DFT results

## the aqueous conversion of [Fe(C5H11NO2S)(OH)(H2O)4]²⁺ (octahedral, sextet, ligand bound by 1 carboxyl O, protonated at amine N) to [Fe(C5H11NO2S)(OH)(H2O)2]²⁺ (octahedral, sextet, ligand bound by 1 amine N, 1 carboxyl O and 1 thioether S, protonated at carboxyl O), balanced by liquid water; ligand, in any protonation state: L-methioninate
ωB97M-V/SMD//B3LYP-D4 with no outer waters results
remark: not checked against measurements
standard Gibbs energy change at 25 °C: 6.8 kJ/mol